DFT (r2SCAN) run on hexagonal ZrCrB4 [No. 191] finished: largest atomic moment = 2.13 μB, magnetisation = 0.45 T, size of the spin polarisation at Fermi level = 56 %, lead of parallel spins over the best other order = 31 meV per magnetic atom